formula & symmetry & system & method & result \\
\hline
K$_4$CdAsP & R3m & - & r2SCAN+D3(BJ)-ATM & volume 36.4 Å3/atom \\
ordered Sn$_{0.5}$Ge$_{0.5}$S$_{0.5}$Te$_{0.5}$ & R3m & (11$\bar{2}$0) face, 8.3 Å thick layer & r²SCAN & conduction band minimum below the vacuum level 3.97 eV \\
ordered In$_{0.6}$Ga$_{0.4}$As & Imm2 & (1 0 0) face, 4.2 Å thick layer & WC & conduction band minimum below the vacuum level 3.53 eV \\
WSeTe & P6$_3$mc & V$_\text{W}$[0] center, 24-atom host supercell, chemical potentials taken from the elemental phases & PET-MAD-S 1.6+D3(BJ) (machine-learned potential) & formation energy 2.48 eV \\